DFT results

Within r2SCAN shifted to the HSE06 gap, Ga₂InBiS₆ in C2/c, #15 is found to have a real part of the refractive index at 589 nm with the electric field 36° off the a axis of 2.93, a nb(589 nm) of 2.98 and a n(589 nm) at 47° from c of 3.01. Experimentally, ZrS2 (P-3m1) has a refractive index of 3.14 (in the basal plane) and a refractive index of 1.74 (along c). ZrS₂ in R3̄m, #166 was studied in r2SCAN+rVV10 shifted to the HSE06 gap, where its n(E ⊥ c) at 589 nm equals 3.45 and its refractive index along the c axis at 589 nm equals 2.87. PuTlTeO₆ in C2/m, #12 was studied in r2SCAN shifted to the HSE06 gap, where its n(589 nm) at 18° from c equals 2.07, its real part of the refractive index at 589 nm with the electric field 52° off the a axis equals 2.14 and its nb(589 nm) equals 2.41. CuMgGdAs₂ in P3m1, #156 was studied in r2SCAN shifted to the HSE06 gap, where its n(E ⊥ c) at 589 nm equals 4.60 and its refractive index along the c axis at 589 nm equals 4.72. NpTh₂N₅ in C2/c, #15 was studied in r2SCAN shifted to the HSE06 gap, where its real part of the refractive index at 589 nm with the electric field 40° off the a axis equals 3.34, its nb(589 nm) equals 3.34 and its n(589 nm) at 19° from c equals 3.41. Within r2SCAN shifted to the HSE06 gap, TaOsTlO₆ in Cm, #8 is found to have a n(589 nm) at 51° from c of 1.85, a real part of the refractive index at 589 nm with the electric field 31° off the a axis of 2.47 and a nb(589 nm) of 2.47. Within r2SCAN+U shifted to the HSE06 gap, InFeNa₂O₄ in P2/m, #10 is found to have a refractive index at 589 nm normal to the ab plane of 1.88, a refractive index along the a axis at 589 nm of 2.03 and a nb(589 nm) of 2.05. Ca₂Tl₃Cl₇ in Cmmm, #65 was studied in r2SCAN shifted to the HSE06 gap + SOC, where its refractive index along the a axis at 589 nm equals 1.93, its nb(589 nm) equals 1.94 and its refractive index along the c axis at 589 nm equals 1.97. Within r2SCAN shifted to the HSE06 gap, BeBa₂O₃ in Cmce, #64 is found to have a refractive index along the a axis at 589 nm of 1.94, a nb(589 nm) of 1.97 and a refractive index along the c axis at 589 nm of 1.97. SnNa₂O₃ in C2/c, #15 was studied in r2SCAN shifted to the HSE06 gap, where its refractive index at 589 nm normal to the ab plane equals 1.77, its refractive index along the a axis at 589 nm equals 1.81 and its nb(589 nm) equals 1.81. monoclinic ScOF was studied in r2SCAN shifted to the HSE06 gap, where its refractive index n at 589 nm for polarisation normal to (100) equals 1.77, its refractive index along the c axis at 589 nm equals 1.86 and its nb(589 nm) equals 1.88. Within r2SCAN+rVV10 shifted to the HSE06 gap, YPSe₃S in P1̄, #2 is found to have a n(589 nm) at 19° from c of 2.57, a refractive index at 589 nm in a direction 13° from the b axis of 2.59 and a real part of the refractive index at 589 nm with the electric field 20° off the a axis of 2.78. WCr₂MnO₈ in Cmmm, #65 was studied in r2SCAN+U shifted to the HSE06 gap, where its refractive index along the a axis at 589 nm equals 3.16, its nb(589 nm) equals 3.27 and its refractive index along the c axis at 589 nm equals 3.12. V₂ErNa₃O₈ in P2₁/c, #14 was studied in r2SCAN shifted to the HSE06 gap, where its real part of the refractive index at 589 nm with the electric field 46° off the a axis equals 1.89, its nb(589 nm) equals 1.90 and its n(589 nm) at 11° from c equals 1.91. Within r2SCAN+rVV10 shifted to the HSE06 gap, C₂₀H₃₀Br₂Th in Fmm2, #42 is found to have a refractive index along the a axis at 589 nm of 1.81, a nb(589 nm) of 1.73 and a refractive index along the c axis at 589 nm of 1.78. Within r2SCAN shifted to the HSE06 gap, Ga₉RbCs₂ in I4̄m2, #119 is found to have a n(E ⊥ c) at 589 nm of 4.18 and a refractive index along the c axis at 589 nm of 5.53. Cr₃Ag₈O₁₂I₂ in P6₃/m, #176 was studied in r2SCAN shifted to the HSE06 gap, where its n(E ⊥ c) at 589 nm equals 2.77 and its refractive index along the c axis at 589 nm equals 2.70. Pb₂Te₃ in C2/c, #15 was studied in r2SCAN shifted to the HSE06 gap + SOC, where its n(589 nm) at 14° from c equals 4.36, its real part of the refractive index at 589 nm with the electric field 32° off the a axis equals 4.26 and its nb(589 nm) equals 4.85. Within r2SCAN+rVV10 shifted to the HSE06 gap, VCs₃O₃Se in P2₁/m, #11 is found to have a nb(589 nm) of 1.93, a n(589 nm) at 50° from c of 1.93 and a real part of the refractive index at 589 nm with the electric field 40° off the a axis of 2.04. Within r2SCAN shifted to the HSE06 gap, PuSr₂Rb₃O₆ in C2/m, #12 is found to have a refractive index at 589 nm normal to the ab plane of 1.81, a refractive index along the a axis at 589 nm of 1.86 and a nb(589 nm) of 1.86. Within r2SCAN+rVV10 shifted to the HSE06 gap, BaPb2O2S in P21/m is found to have a nb(589 nm) of 2.47, a refractive index n for 589 nm light polarised almost normal to the a–b plane of 2.57 and a real part of the refractive index at 589 nm with the electric field 4° off the a axis of 2.64. Within r2SCAN+rVV10 shifted to the HSE06 gap, C5H6N10O in P-1 is found to have a refractive index at 589 nm in a direction 42° from the b axis of 1.54, a refractive index n for 589 nm light polarised nearly normal to the b–c plane of 1.98 and a n(589 nm) at 24° from c of 2.18. PuPbTl₂Cl₈ in P2/m, #10 was studied in r2SCAN+rVV10 shifted to the HSE06 gap, where its n(589 nm) at 36° from c equals 1.95, its real part of the refractive index at 589 nm with the electric field 48° off the a axis equals 1.99 and its nb(589 nm) equals 2.02. Within r2SCAN shifted to the HSE06 gap, TmWO4Br in P-1 is found to have a refractive index at 589 nm in a direction 16° from the b axis of 1.95, a real part of the refractive index at 589 nm with the electric field 21° off the a axis of 2.01 and a refractive index at 589 nm normal to the ab plane of 2.05.